Simulation summary

RPA@r2SCAN run on monoclinic Cr5Al (C2/m) finished: ΔH_f = 0.0 eV per atom
PET-OMat-S (machine-learned potential) run on tetragonal Hf2Rh2Zn (P4/mbm) finished: ΔH_f = -0.6 eV per atom
hybrid DFT (HSE06) run on Ca2ZnS3 (P-3m1) (remark: doubtful: it includes the strain energy of another functional's geometry) finished: ΔH_f = -1.7 eV per atom
PET-OMat-S (machine-learned potential) run on orthorhombic ordered ZrGa0.75Al0.25 (Pmm2) finished: ΔH_f = -0.6 eV per atom
BLYP run on trigonal LaTiFe2Ge2 (P-3m1) (remark: doubtful: it includes the strain energy of another functional's geometry) finished: ΔH_f = -0.5 eV per atom
TM run on tetragonal BeCdGeO4 (I-4) finished: ΔH_f = -1.9 eV per atom
DFT (r2SCAN) run on tetragonal Ca5Au4Al (P4/mmm) finished: ΔH_f = -0.7 eV per atom
DFT-PBEsol run on Cs2KInCl4 (Cm) finished: ΔH_f = -1.7 eV per atom
hybrid DFT (HSE06) run on rhombohedral Ag3ZrF7 (R3m) (remark: doubtful: it includes the strain energy of another functional's geometry) finished: ΔH_f = -2.4 eV per atom
r2SCAN+rVV10 run on monoclinic ordered Zr0.5Ti0.5Se2 (P2/m) finished: ΔH_f = -1.4 eV per atom
DFT-PBEsol run on rhombohedral YZr2Rh4Zn (R-3m) finished: ΔH_f = -0.7 eV per atom
DFT (LDA) run on trigonal MgCd2SSe2 (P3m1) (remark: doubtful: it includes the strain energy of another functional's geometry) finished: ΔH_f = -0.8 eV per atom
DFT (LDA) run on tetragonal Cr2MoAu12 (I4/m) (remark: doubtful: it includes the strain energy of another functional's geometry) finished: ΔH_f = 0.1 eV per atom
r2SCAN+SOC run on orthorhombic Ca3Zn3Cd (Imm2) (remark: doubtful: it includes the strain energy of another functional's geometry) finished: ΔH_f = -0.3 eV per atom
DFT-PBEsol run on orthorhombic YIrGe2 (Cmcm) finished: ΔH_f = -0.8 eV per atom
DFT-PBEsol run on orthorhombic Sc3Hf2NbIr6 (Cmmm) finished: ΔH_f = -0.9 eV per atom
DFT (r2SCAN) run on orthorhombic silver tetraiodozincate (Aem2) (remark: doubtful: it includes the strain energy of another functional's geometry) finished: ΔH_f = -0.6 eV per atom
PET-OMat-S (machine-learned potential) run on Ru3Ag2NiAl2 (P4/mmm) finished: ΔH_f = 0.1 eV per atom
AM05 run on hexagonal YPt2Pb (P63/mmc) (remark: doubtful: it includes the strain energy of another functional's geometry) finished: ΔH_f = -0.7 eV per atom
DFT (r2SCAN) run on cubic CaNbO3 finished: ΔH_f = -3.0 eV per atom
hybrid DFT (HSE06) run on trigonal HfWSi2C4 (P3m1), 10% unlike-species pairs, P3m1 ordering (remark: doubtful: it includes the strain energy of another functional's geometry) finished: ΔH_f = 0.1 eV per atom
rev-vdW-DF2 run on monoclinic CuInCl4 (C2/m) finished: ΔH_f = -1.0 eV per atom
optB86b-vdW run on orthorhombic IrRuRh4Ni2Al8 (Imm2) (remark: doubtful: it includes the strain energy of another functional's geometry) finished: ΔH_f = -0.9 eV per atom
WC run on monoclinic Pb3CdSeTe3 (Cm) (remark: doubtful: it includes the strain energy of another functional's geometry) finished: ΔH_f = -0.4 eV per atom
rVV10 run on C10H6Cl2AgI4N2 (P-1) finished: ΔH_f = -0.1 eV per atom
DFT-PBEsol run on SrAl2PtO6 (R-3) finished: ΔH_f = -2.4 eV per atom
DFT (r2SCAN) run on orthorhombic PbSn3TeSe3 (Amm2) finished: ΔH_f = -0.4 eV per atom
PBE+U run on orthorhombic Ca3EuNi4Ge3 (Cmcm) finished: ΔH_f = -0.5 eV per atom
PET-OMat-S (machine-learned potential) run on Nb2TaVGe4Sb4 (I4mm) finished: ΔH_f = -0.2 eV per atom
hybrid DFT (HSE06) run on trigonal RuIr2Si2 (P-3m1) finished: ΔH_f = -0.7 eV per atom
DFT-PBEsol run on hexagonal Zr4PbCdC2 (P-6m2) finished: ΔH_f = -0.7 eV per atom
optB88-vdW run on orthorhombic Cu2HgSnS2Te2 (Fmm2) (remark: doubtful: it includes the strain energy of another functional's geometry) finished: ΔH_f = -0.2 eV per atom